crystal  symmetry  system  functional  result
rutile WO2  P42/mnm  -  DFT-PBE  density of electronic states g(E) within roughly 0.2 eV on either side of the Fermi level 0.305 states/eV per atom
LaTiY₂O₆  P3m1  -  SevenNet-l3i5 (machine-learned potential)  frequency of the lowest Γ-point optical mode (negative values denote imaginary frequencies) 52.87 cm⁻¹
wurtzite GaP  P6₃mc  +0.75% equibiaxial strain in (0001)  DFT-PBE  (0001) out-of-plane strain -0.256 %
KMn₇O₁₂  Im3̄  -  PBE+U  magnetization M 1.30 Bohr magnetons per atom
WGeSi  C2/m  -2.4% equibiaxial strain in (010)  DFT-r2SCAN  calculated band-gap energy 0.00 eV
Mg₅ZnSe₆  Cmmm  -  DFT (LDA)  directionally averaged hole effective mass (harmonic mean) 0.475 m_0
A-type Lu₂O₃  P3̄m1  -  DFT-PBE  E − E(Ia3̄) 94.33 meV/atom
rocksalt InSb  -  uniaxial strain ε = +1% along [111]  PET-MAD-S 1.6 (machine-learned potential)  ΔE vs. the undeformed cell 0.378 meV/atom; applied uniaxial stress (σ > 0 for tension) 0.443 GPa